Computed values

With DFT (r2SCAN), we obtain for a copper-for-magnesium substitution (Cu(Mg)) in Mg2GaPN4 (space group Pmn21) (12.5% Cu) a total magnetization of the cell of 1 Bohr magnetons and a maximum local spin moment of 0.482 Bohr magnetons. Calculations on the neutral zinc vacancy (V(Zn)) (site 2 of 2) in ScZn2SbO6 (space group R3) (40-atom cell) with r2SCAN+D3(BJ)-ATM yield a total magnetization of the cell of 2 Bohr magnetons and a maximum local spin moment of 0.199 Bohr magnetons. With DFT (PBEsol), we obtain for a neutral native nickel interstitial (Ni(i)) in NiSO4 (space group Cmcm) (36-atom cell) (remark: not the ground state) a total magnetization of the cell of 12 Bohr magnetons and a maximum local spin moment of 1.483 Bohr magnetons. Calculations on an indium-for-niobium substitution (In(Nb)) in fergusonite LaNbO4 (space group C2/c) (1 in 4) with DFT (PBEsol) yield a total magnetization of the cell of 2 Bohr magnetons and a maximum local spin moment of 0.424 Bohr magnetons. With DFT (PBEsol), we obtain for a manganese-for-tin substitution (Mn(Sn)) in CaSnO3 (space group R-3) (1 in 6) a total magnetization of the cell of 3 Bohr magnetons and a maximum local spin moment of 2.571 Bohr magnetons. Calculations on a neutral Ga vacancy (site 2 of 8) in Ga8P7As (space group P1) (32-atom cell) with RS-DDH (remark: doubtful) yield a total magnetization of the cell of 0.500 Bohr magnetons and a maximum local spin moment of 0.225 Bohr magnetons. With mBJ, we obtain for the neutral barium vacancy (V(Ba)) in BaAlSnH (space group P3m1) (36-atom cell) (remark: doubtful) a total magnetization of the cell of 0.000 Bohr magnetons. Calculations on Al substituting for Zn in Sr3CoZnO6 (space group R-3c) (1 in 4) with hybrid DFT (HSE06) (remark: doubtful) yield a total magnetization of the cell of 3 Bohr magnetons.